Calculated properties

SnGe [P2] by GGA-PBEsol -> lattice parameter a 3.050 Å, b-axis length 23.18 Å, lattice parameter c 4.115 Å, ρ_calc 7.038 g/cm3, mean nearest-neighbor separation 2.784 Å, lattice angle β of the conventional cell 111.4 degrees